First-principles data

[hybrid DFT (HSE06)] Ga4NPAs2 in I-42m, #121: calculated lowest direct band-gap energy E_dir = 1.007 eV
[TM] La2Pd4P3 (lanthanum palladium phosphide) in C2, #5, neutral antisite phosphorus on the palladium sublattice (4-fold site), 36 atoms/cell: density of states within about 0.4 eV of the Fermi energy = 0.321 states/eV per atom
[DFT (LDA)] PdGeS2Se in C2/m, #12: hole effective mass (harmonic mean over directions) = 1.336 mₑ
[rVV10] TaMo2S3Se3 in Cm, #8, free-standing 2D crystal, 1-layer slab: formation enthalpy = -0.74 eV per atom
[DFT (r2SCAN)] CaPd7 intermetallic in Fm-3m, #225, gold substitutional on palladium (next to 12 Pd), on 1 of 28 sublattice sites: unit-cell edge length a = 7.977 Å, average of the 12 shortest interatomic distances from the doping site = 2.839 Å, atomic volume change ΔΩ/Ω0 = 0.494 %
[DFT-PBEsol] MgCoNi2N in P4/mmm: second-order elastic constant C13 = 117.9 GPa, second-order elastic constant C33 = 379.2 GPa, second-order elastic constant C44 = 81.61 GPa, maximum spin magnetic moment on a single atom = 1.031 μ_B, VRH Poisson's ratio = 0.303, polycrystalline longitudinal sound velocity = 6.815 km s⁻¹
[DFT (r2SCAN)] Fe4Co3 intermetallic in I4/mmm, #139: formation enthalpy = -0.21 eV per atom
[hybrid DFT (HSE06)] ZrTaNb2 intermetallic in P4/mmm, #123, neutral antisite zirconium on the tantalum sublattice, relative to the pure elements, supercell of 32 atoms (remark: doubtful: it includes the strain energy of another functional's geometry): defect formation energy = 0.38 eV